Simulation summary

We ran PBE0-D3(BJ)//ωB97X-D3(BJ) on the gas-phase dissociative electron attachment e⁻ + SbH2Me → SbH2⁻ + CH3 (remark: not checked against measurements) and found that its Eth (thermochemical, 0 K) is 1.06 eV. When PtOBr → PtBr + O (gas phase) is calculated with ωB97M-V//ωB97X-D3(BJ) (remark: not checked against measurements; unsure, as CCSD(T) disagrees; a ground state's spin is unsure; spin-contaminated), the bond dissociation energy at 0 K is 3.52 eV. We ran CCSD(T)//PBE0-D3(BJ) on the gas-phase reaction cyclo[CH(CH3)CH2CH2CH2CH2CH2] → cyclo[C(CH3)CH2CH2CH2CH2CH2] + H (remark: not checked against measurements) and found that its ΔH_rxn at 298 K is 407.3 kJ mol⁻¹. We ran r2SCAN+rVV10 on a lone Sb atom on free-standing graphene with a six-atom hole made by deleting a single ring (remark: not checked against measurements; the saddle is unconfirmed; leaving the opening costs more) and found that its permeation barrier across the sheet, referenced to the landing site is 0.01 eV. We ran r2SCAN with HSE06 band edges on iron on the titanium site (Fe_Ti) in anatase TiO2 (remark: a charge may not be stable; such peaks were too low in GaN; this method missed its lab check on levels) and found that its emission peak energy for radiative electron capture in charge state 0 is 1.02 eV. When Sn on Si's site at the stacking fault on (110) in WSi2 [I4/mmm] (with a shift of 1/4[1-11]) is calculated with PBEsol on r2SCAN geometries (remark: not checked against measurements), the ΔE_seg (site adjacent to the fault plane, nearest position, negative = segregation favored) is 0.100 eV and the ΔE_seg (most favorable site near the fault, negative = segregation favored) is -0.010 eV. We ran PBEsol + Boltzmann transport with electron-phonon scattering on orthorhombic YCoC2 [Amm2] (c > b > a) (remark: the same calculation in r2SCAN missed its lab check on Hall coefficients for a constant mean free path; the functionals disagree on the Hall coefficient's sign) and found that its low-field ordinary Hall constant at 295 K for a field applied along the a direction (positive if hole-like) is 5.71 ×10⁻¹⁰ m³/C, its low-field ordinary Hall constant at 295 K for a field applied along the b direction (positive if hole-like) is 2.95 ×10⁻¹⁰ m³/C, its low-field ordinary Hall coeff. (295 K, B ∥ c, n-type negative) is -6.46 ×10⁻¹⁰ m³/C, its direction-averaged ordinary low-field Hall coefficient RH at 295 K (negative for electrons) is 0.734 ×10⁻¹⁰ m³/C and its phonon-limited Hall mobility at 295 K from direction-averaged transport coefficients is 1.6 cm2/V·s. We ran r2SCAN+rVV10 on CF2 adsorbed on fluorinated wurtzite ZnO(10-10), with 11.9 F per nm² (coverage 0.75 per nm², intact) (remark: the surface is metastable, as it has a lower form; at best metastable, as a reacted form is lower in r2SCAN+rVV10; a bond of the surface opens) and found that its total Bader charge summed over the adsorbate atoms, net of nuclear charge is 0.07 e and its adsorbate-induced shift of the vacuum level is 0.08 eV.